Computed values

1. pristine W(110), reaction C7H18NSi* + H2O → SiMe3(NEt2) + OH* at a full inhibitor layer of (diethylamino)trimethylsilane (bound by SiMe3(NEt2) → SiC7H18N* + ½ H2; 2.0 per nm²), 1.48 nm² cell, gas at 10 Pa: transition-state theory on optB88-vdW//r2SCAN+rVV10 (remark: r2SCAN+rVV10 missed its lab check on layers' densities and losses; the loss may only thin the layer) log10(net TOF / s⁻¹) at 150 °C, without competing reactions -5.9, log10(net TOF / s⁻¹) at 250 °C, without competing reactions -4.4, log10(net TOF / s⁻¹) at 350 °C, without competing reactions -3.4, log10(net TOF / s⁻¹) at 450 °C, without competing reactions -2.6
2. hydroxylated monoclinic HfO2(-111), with 2.3 terminal OH and 2.3 bridging OH per nm², reaction O-H* + Ru(dmbd)(CO)3 → O-Ru(CO)3(dmbd·H)* (Ru(dmbd)(CO)3 = tricarbonyl(2,3-dimethylbutadiene)ruthenium), 1.31 nm² cell, gas at 10 Pa: transition-state theory on r2SCAN+rVV10 (remark: this method missed its lab check on sticking probabilities; a lower path may exist; the product can fall back, so it assumes a further step that takes 1 s; with estimated vibrations) log10(net TOF / s⁻¹) at 150 °C, without competing reactions -12.4, log10(net TOF / s⁻¹) at 250 °C, without competing reactions -11.9, log10(net TOF / s⁻¹) at 350 °C, without competing reactions -12.6, log10(net TOF / s⁻¹) at 450 °C, without competing reactions -13.1
3. α-cristobalite SiO2(101) slab terminated by single silanols at a coverage of 4.9 nm⁻², reaction Ru(PhEt)(Et-chd) → Ru(PhEt)* + Et-chd (with further changes of bonds; Ru(PhEt)(Et-chd) = (1-ethyl-1,4-cyclohexadiene)(ethylbenzene)ruthenium), 1.63 nm² cell, gas at 10 Pa: transition-state theory on optB88-vdW//r2SCAN+rVV10 (remark: r2SCAN+rVV10 missed its lab check on sticking probabilities; a lower path may exist; other bonds change too; the saddle covers only part of the step; the saddle may be that of another motion; with estimated vibrations) log10(net TOF / s⁻¹) at 150 °C, without competing reactions -9.8, log10(net TOF / s⁻¹) at 250 °C, without competing reactions -8.3, log10(net TOF / s⁻¹) at 350 °C, without competing reactions -7.3, log10(net TOF / s⁻¹) at 450 °C, without competing reactions -6.6
4. pristine Ru(0001), reaction PC4H11O3* + PC4H10O3* → P2C8H19O5* + H2O* at a full inhibitor layer of butylphosphonic acid (bound by BuPO3H2 → PC4H10O3* + ½ H2; 5.7 per nm²), 1.57 nm² cell: transition-state theory on optB88-vdW//r2SCAN+rVV10 (remark: r2SCAN+rVV10 missed its lab check on layers' densities and losses; a lower path may exist; faster ways of decomposing weren't searched; other bonds change too; the product can fall back, so it assumes a further step that takes 1 s; the products may lie far above their lowest places; with estimated vibrations) log10(net TOF / s⁻¹) at 150 °C, without competing reactions -10.6, log10(net TOF / s⁻¹) at 250 °C, without competing reactions -8.6, log10(net TOF / s⁻¹) at 350 °C, without competing reactions -7.2, log10(net TOF / s⁻¹) at 450 °C, without competing reactions -6.2